Simulation summary

* β-Sn (space group I4_1/amd), (100) biaxial strain, ε∥ = +2.4%, ε⊥ = 0: GGA-PBEsol computed band gap 0.00 eV; vs experiment: unstrained Sn (I41/amd): band gap 0 eV (a metal, no gap)